First-principles data

Crystal & Symmetry & Case & Method & Result \\
\hline
SiC & F-43m & under a constant hydrostatic pressure of 4 GPa, in tension along [100], other stresses relaxed, stress and strain counted from the hydrostatic state & r²SCAN & volume strain εV in tension at ε = 30% 24.5 %; volume strain εV in tension at ε = 32.5% 27.6 %; volume strain εV in tension at ε = 35% 29.7 %; volume strain εV in tension at ε = 37.5% 31.8 %; volume strain εV in tension at ε = 40% 32.9 % \\
fifth intermediate in the aqueous cleavage of the Si-N bond of Si(NHSiH3)(NH2)2-NHSiH3 (a cluster model of silicon nitride) by two HF & - & 3 further explicit waters, etchant at 1 mol/L, its parts already together, associative path; at this point: adduct & ωB97M-V/SMD//B3LYP-D4 & Wiberg index of the scissile Si–N bond to the leaving group 0.42; q_IAO(central Si) 1.79 e; leaving N atom charge (IAO) -0.91 e \\